DFT results

| compound | space group | system | theory | remark | smallest-magnitude principal value of the ¹¹⁵In hyperfine tensor [MHz] | intermediate-magnitude principal value of the ¹¹⁵In hyperfine tensor [MHz] | ¹¹⁵In HFC tensor principal value of greatest magnitude [MHz] |
|---|---|---|---|---|---|---|---|
| bixbyite In2O3 | Ia-3 | interstitial F, charge 0, spin 1/2, about C1 symmetry, nucleus: In with 5 O at 2.11 to 2.21 Å and 1 F at 2.12 Å, 3.16 Å from the atom with the most spin | hybrid DFT (HSE06) | the isotropic part lacks core polarization | -11.6 | -12.0 | -12.5 |
| InGaZnO4 (IGZO) | No. 10 | complex of a nitrogen atom occupying an oxygen lattice site and the indium vacancy, Ga and Zn ordered in rows, charge 0, spin 1, on the In site with 6 O at a mean 2.19 Å and the O site with 1 Ga and 3 In at a mean 2.15 Å, about C1 symmetry, nucleus: In with 5 O at 2.10 to 2.24 Å and 1 N at 2.36 Å, 2.36 Å from the atom with the most spin | hybrid DFT (HSE06) | the isotropic part lacks core polarization | 137 | 137 | 177 |